Computed values

SrPtGe in P2_13 by r²SCAN => optical reflectivity R at 450 nm 48 %, optical reflectivity R at 550 nm 44 %, optical reflectivity R at 633 nm 51 %, optical reflectivity R at 650 nm 51 %